DFT results

Q: What does DFT-PBE give for Na₄GeO₄ (P1̄)?
A: The mean electron effective mass is 0.40 electron masses.

Task: estimate the rSCAN result for gamma-CuI (F-43m) (-1% biaxial strain in the (111) plane).
Answer: mean electron effective mass 0.18 electron masses
In experiments on unstrained CuI (F-43m), the electron mass is 0.33 m_e.